DFT results

HLE16 run on monoclinic BaN3Cl [P2_1/m], V_N^× (2-fold site), supercell of 30 atoms (remark: doubtful: the result may have an error that comes from the set-up or the analysis) finished: largest spin moment on one atom = 0.297 μB